DFT results

formula	space group	system	method	remark	result
SiGe	Cm, monoclinic	-	GW (G₀W₀@PBE)	-	theoretical minimum vertical band gap 1.470 eV
Ruddlesden-Popper strontium orthotitanate	-	under an applied pressure of 6 GPa	GLLB-SC	doubtful	harmonic average of the effective mass of holes over crystal directions 2.234 mₑ
MgHg4S5	I-4, tetragonal	-1.5% [110] uniaxial strain	HSE06	-	theoretical band gap 1.12 eV
CsRb3F2Br2	I4/mmm, tetragonal	-	PBE	-	ρ_calc 3.308 g/cm3; mean nearest-neighbour distance 3.292 Å; a 6.583 Å; c-axis lattice parameter 13.61 Å; F-site bond length averaged over the 6 nearest neighbours 3.328 Å